First-principles data

hexagonal Al6LaCa2 (P6/mmm, #191) / r2SCAN meta-GGA / interband ε2 (3 eV) 12 / interband ε2 (5 eV) 5.6